DFT results

r2SCAN+rVV10 run on NaS₂ (P6₃/mmc) finished: density of states within about 0.2 eV of the Fermi energy = 0.769 states/eV per atom
HSE06 hybrid DFT run on ordered GaTe₀.₂₅Se₀.₅S₀.₂₅, 2D sheet finished: calculated bandgap = 2.50 eV